Computed values

According to r2SCAN, BaIr$_4$Sn$_6$ (No. 121) has a magnitude of e²qQ/h at the Ir site of 178 MHz and a frequency of the uppermost Ir NQR line of 91.0 MHz. At the r²SCAN+rVV10 level, RbHg2UCl6 (P-3m1) shows a magnitude of e²qQ/h at the Hg site of 20.3 MHz and a frequency of the uppermost Hg NQR line of 10.1 MHz. According to r2SCAN, Au$_2$BaSn (No. 166) has a magnitude of e²qQ/h at the Au site of 288 MHz and a frequency of the uppermost Au NQR line of 144 MHz. According to r2SCAN, Cu$_2$Pt$_5$W (No. 139) has a magnitude of e²qQ/h at the Cu site of 0.272 MHz and a frequency of the uppermost Cu NQR line of 0.136 MHz. According to r2SCAN, AuGe$_3$La (No. 107) has a magnitude of e²qQ/h at the Au site of 102 MHz and a frequency of the uppermost Au NQR line of 51.1 MHz. According to r2SCAN, As$_2$Au$_2$La (No. 139) has a magnitude of e²qQ/h at the Au site of 60.6 MHz and a frequency of the uppermost Au NQR line of 30.3 MHz. At the r²SCAN+rVV10 level, AsCsHgSe$_3$ (No. 14) shows a magnitude of e²qQ/h at the Hg site of 425 MHz and a frequency of the uppermost Hg NQR line of 213 MHz. At the r2SCAN level, Ir$_2$Sr$_2$Zn$_3$ (No. 12) shows a magnitude of e²qQ/h at the Ir site of 495 MHz and a frequency of the uppermost Ir NQR line of 260 MHz. At the r²SCAN+rVV10 level, Au$_4$BaBi$_4$ (No. 137) shows a magnitude of e²qQ/h at the Au site of 155 MHz and a frequency of the uppermost Au NQR line of 78.2 MHz. At the r²SCAN+rVV10 level, Cl$_6$Ga$_2$HgRb$_2$ (No. 2) shows a magnitude of e²qQ/h at the Hg site of 65.5 MHz and a frequency of the uppermost Hg NQR line of 36.3 MHz. According to r2SCAN, Ir$_2$Ni$_2$W$_3$ (No. 65) has a magnitude of e²qQ/h at the Ir site of 71.8 MHz and a frequency of the uppermost Ir NQR line of 41.1 MHz. At the r2SCAN level, La2Ni3AuGe4 (P-4m2) shows a magnitude of e²qQ/h at the Au site of 57.9 MHz and a frequency of the uppermost Au NQR line of 28.9 MHz.